## NbSeO5 (P1), Sc substituting for Nb (6-fold site), 1 in 4
rev-vdW-DF2 results
remark: doubtful: it includes the strain energy of another functional's geometry
substitution energy: -0.1 eV

## Hg2MgSSe2 (Cm)
MACE-MPA-0 (machine-learned potential) results
volume: 28 Å³ per atom

## TaHf2S5Te (P3m1), neutral hafnium-on-tantalum antisite defect, 36-atom simulation cell
r²SCAN+D3(BJ) results
remark: doubtful
density of states within about 0.4 eV of the Fermi level: 0.305 states/eV per atom

## Y2NiF8 (C2/m), (110) surface, 11.0 Å film
hybrid DFT (HSE06) results
calculated band gap: 6.2 eV